Calculated properties

compound  symmetry  case  theory  computed direct gap Eg,dir [eV]
KScSn2O6  Amm2  -  mBJ  3.888
rhombohedral In2Sc3N5  R-3m, No. 166  +1.5% biaxial strain parallel to (0001)  DFT (r2SCAN)  2.330
rhombohedral Al2PAs  R3m, No. 160  (0001) biaxial strain, ε∥ = +3%, ε⊥ = 0  GW (G0W0 from PBEsol)  2.517
cubic Ag2SeBr6  Fm-3m, No. 225  -  HSE06@PBE  2.040
SiGe  P3m1  -  DFT (LDA)  0.665
Ge2AsP  -  2D slab  hybrid DFT (HSE06)  2.282
monoclinic Zr2Al2O7  C2/m, No. 12  P = 12 GPa  HSE06@PBE  5.413
TiZrHfSe6  -  2D slab, both in-plane lattice constants changed by +0.75%  RPBE  0.660